First-principles data

crystal  system  functional  remark  result
MoSe2 multilayer of 5 layers stacked AbA/CaC/BcB/CaC/AbA from the bottom up  registry given bottom first, anions in caps  HSE06 on r2SCAN+rVV10 geometries  not checked against measurements  computed energy band gap 1.51 eV
Mg-Zr co-doped h-BN-like Al0.75Sc0.25N (4.17% Mg, 4.17% Zr of cation sites), constrained to be planar  zero external stress, random alloy modelled by one Al32Sc12Zr2Mg2N48 SQS  r2SCAN  the same calculation in HSE06 missed its lab check  computed energy band gap (counting any defect levels) 2.08 eV
Be-Sn co-doped h-BN-like GaN (8.33% Be, 8.33% Sn of cation sites), constrained to be planar  zero external stress, random alloy modelled by one Ga40Be4Sn4N48 SQS  HSE06 on r2SCAN+rVV10 geometries  this method missed its lab check  computed energy band gap (counting any defect levels) 2.32 eV
polar orthorhombic (Pca21) ZrO2  clamped to the polar phase's (101) plane at -3% biaxial strain, in its own lowest orientation  HSE06 on r2SCAN+rVV10 geometries  not checked against measurements  computed energy band gap 5.52 eV